## Ti2MoAl5 (space group #123), neutral Mo antisite on the Ti site (site 2 of 2), 32-atom supercell, referenced to the pure elements
DFT-r2SCAN results
formation energy: 0.4 eV

## RbNbCl6 (space group #148), (11-20) surface, 14.1 Å thick layer
DFT-PBEsol results
ionization potential: 7.5 eV

## Ti6CO2 (space group Pnnm), (001) surface, 17.8 Å film
r2SCAN+D3(BJ)-ATM results
density of states within about 0.2 eV of the Fermi level: 0.678 states/eV per atom

## Pt6Pd5Ga (space group #71), (001) surface, 17.5 Å thick layer
mBEEF results
remark: doubtful: it includes the strain energy of another functional's geometry
surface energy: 1.7 J/m²

## Sr2SiS4 (space group #11), I replacing S (site 2 of 3), site fraction 1/16
DFT-HSE06 results
lattice constant a: 6.656 Å
lattice constant b: 6.755 Å
lattice constant c: 8.388 Å
mean distance from the doped site to its nearest neighbour: 3.058 Å
change in volume per atom: 4.508 %

## bct Sn (space group #139)
DFT-HSE06 results
density of states within about 0.2 eV of the Fermi level: 0.487 states/eV per atom
mean Fermi velocity: 16.57 10⁵ m/s

## Ag2In3 (space group #127), (100) surface, 11.2 Å thick layer
DFT-HSE06 results
remark: doubtful: it includes the strain energy of another functional's geometry
surface energy: 0.5 J/m²

## Sr2SnI6 (space group #12), isolated sheet, 1L
HISS+SOC results
calculated smallest direct gap: 3.440 eV
hole mass (harmonic mean over directions): 1.326 m_e

## Ti2Sn (space group #194), Mg replacing Sn, site fraction 1/12
DFT-HSE06 results
remark: doubtful: it includes the strain energy of another functional's geometry
substitution energy: 1.7 eV

## YScInAl (space group F-43m), (110) surface, 5.0 Å film
DFT-HSE06 results
work function: 3.4 eV

## MnN (space group #225), Se replacing N, site fraction 1/16
DFT-PBEsol results
remark: not the ground state
density of states within about 0.4 eV of the Fermi level: 0.678 states/eV per atom
spin polarisation near the Fermi level: -2.81 %
net spin moment of the cell: 42.55 μB
largest spin moment on one atom: 2.648 μB

## HfZr2SiC4 (space group #156), (11-20) surface, 8.6 Å thick layer
PET-OMat-S (machine-learned potential) results
surface energy: 1.2 J/m²

## zinc-blende AlAs (space group F-43m), neutral As vacancy, 54-atom cell, As-rich
rVV10 results
remark: doubtful: it includes the strain energy of another functional's geometry
formation energy: 3.5 eV

## Mg3Y3PtPd2 (space group #157), Zn replacing Mg, site fraction 1/9
DFT-HSE06 results
substitution energy: -0.1 eV

## Pb4GeTe5 (space group I4)
N12 results
calculated band gap: 0.9 eV

## BaSrCu (space group #1)
HISS results
remark: doubtful
calculated gap between filled and empty levels: 0.057 eV